Calculated properties

| Formula | System | Method | Remark | Distance from the attacked Zr to the leaving O [Å] | Distance from the attacked Zr to the molecule's N [Å] | Distance from the molecule's N to the transferred H [Å] | Distance from the leaving O to the transferred H [Å] |
|---|---|---|---|---|---|---|---|
| amorphous ZrO<sub>2</sub> network | reaction Zr-O + NH3 → Zr-NH2 + H-O of one molecule with one Zr-O bond, reactant complex, one representative bond of original length 2.02 Å between the attacked Zr (bound to 7 O) and the leaving O (bound to 3 Zr, at 107° and 145° to the bond) | r2SCAN+rVV10 | a learned potential made the glass; other bonds change too | 2.08 | 3.01 | 1.02 | 1.61 |